Calculations on the (110) surface of cubic K3Sb in Fm-3m (8.9 Å film) with PBE yield an electron affinity of 2.70 eV. As measured, K3Sb (cubic, Fm-3m) has an electron affinity of 0.9 eV (p-type photocathode).
Calculations on the (100) surface of epsilon-Cu3Sn in No. 59 (8.5-Å-thick slab) with r2SCAN yield a WF of 4.67 eV.
Calculations on neutral N in an interstitial position in HfCo2 in No. 227 (24 atoms/cell) with PBEsol yield a mean density of states in a window of roughly ±0.4 eV centred on EF of 1.128 states/eV per atom.
With r2SCAN, we obtain for YGaO3 in No. 161 a formation energy of -2.96 eV atom⁻¹.
Calculations on a neutral Sn-on-Ge antisite in GeSi2C2Sn in Cm (36-atom cell) with LAK yield a mean density of states in a window of roughly ±0.4 eV centred on EF of 0.057 states/eV per atom.
Calculations on aluminum nitride with HSE03 yield a calculated direct band gap of 5.161 eV. Experimentally, AlN (P63mc) has a band gap of 6.28 eV (wurtzite, 300 K).
Calculations on As replacing Si (next to 3 Hf and 6 Rh) in Hf3Rh3Si2Ge in No. 143 (site fraction 1/6) with r2SCAN+rVV10 yield a mean density of states in a window of roughly ±0.4 eV centred on EF of 0.527 states/eV per atom.
With HSE06@PBE, we obtain for a 2D sheet of MoSeTe in No. 164 (2-layer-thick film) a VBM depth below vacuum of 4.37 eV.